* Co3Ge2Sb in P6/mmm, (11-20) surface, slab: large: r²SCAN meta-GGA (r2SCAN) adsorption energy for *H -0.63 eV, meta-GGA (r2SCAN) adsorption energy for *Cl -1.90 eV, r2SCAN-calculated ΔΔE_ads(H − Cl) 1.26 eV
* B6CuNi5 in #38, (011) surface plane, slab: large: r²SCAN meta-GGA (r2SCAN) adsorption energy for *H -0.46 eV, meta-GGA (r2SCAN) adsorption energy for *Cl -0.93 eV, r2SCAN-calculated ΔΔE_ads(H − Cl) 0.47 eV
* BaCaGe2Ni3 in #51, (001) surface plane: r²SCAN meta-GGA (r2SCAN) adsorption energy for *H -1.09 eV, E_ads of CO (r2SCAN) -1.59 eV, difference in adsorption energy (H minus CO) at the r2SCAN level 0.50 eV
* BiTe15Zr8 in #12, (001) surface plane: r²SCAN meta-GGA (r2SCAN) adsorption energy for *H 0.01 eV
* Cu9O2 in #115, (001) surface plane, slab: large: r²SCAN meta-GGA (r2SCAN) adsorption energy for *H -0.50 eV, meta-GGA (r2SCAN) adsorption energy for *O 2.01 eV, r2SCAN-calculated ΔΔE_ads(H − O) -2.51 eV
* Cu4GeNi in #129, (001) surface plane: r²SCAN meta-GGA (r2SCAN) adsorption energy for *H -0.20 eV, meta-GGA (r2SCAN) adsorption energy for *Cl -1.36 eV, r2SCAN-calculated ΔΔE_ads(H − Cl) 1.16 eV
* BeLi2Pd2 in #139, (001) surface plane: r²SCAN meta-GGA (r2SCAN) adsorption energy for *H -0.54 eV, E_ads of CO (r2SCAN) -0.65 eV, difference in adsorption energy (H minus CO) at the r2SCAN level 0.11 eV